RuPdZnTe (P4̄m2, no. 115) by r2SCAN => formation energy -0.18 eV atom⁻¹
CaBe(CO₃)₂ (P4̄, no. 81) by r2SCAN => formation energy -2.16 eV atom⁻¹
Ta₂NbRe₂ (I4/mmm, no. 139) by r2SCAN => formation energy -0.40 eV atom⁻¹
Cd₄Te₃Se (P4̄3m, no. 215) by r²SCAN+rVV10 => formation energy -0.56 eV atom⁻¹
Hf₇WO₁₆ (P1, no. 1) by r2SCAN => formation energy -3.52 eV atom⁻¹
VO₂(IO₃) (Cc, no. 9) by r²SCAN+D4 => formation energy -1.36 eV atom⁻¹
ScAlO3 perovskite (Pnma) by HSEsol => formation energy -3.54 eV atom⁻¹
HgCdBe₃Se₅ (C222₁, no. 20) by r2SCAN => formation energy -0.72 eV atom⁻¹
Ra₅N₃ (C2/m, no. 12) by r²SCAN+rVV10 => formation energy -0.39 eV atom⁻¹
RbPd₂Te₂ (I4/mmm, no. 139) by r²SCAN+rVV10 => formation energy -0.56 eV atom⁻¹
Ta4Ge2C3 (P-3m1) by r2SCAN => formation energy -0.48 eV atom⁻¹
Ho₂₁Ga₄₀Sb₂ (P1̄, no. 2) by HSE06 => formation energy -0.70 eV atom⁻¹